[rev-vdW-DF2] Br1 I1 Pd1 Te1 in P-1: energy of formation = -0.32 eV per atom
[r2SCAN+rVV10] Al1 La2 Te1 in Cmcm: energy of formation = -1.12 eV per atom
[hybrid DFT (HSE06)] Cd5 S4 Se1 in R3m: energy of formation = -0.77 eV per atom
[r2SCAN+rVV10] Ba2 Mn2 O1 P2 in P6₃/mmc: energy of formation = -1.45 eV per atom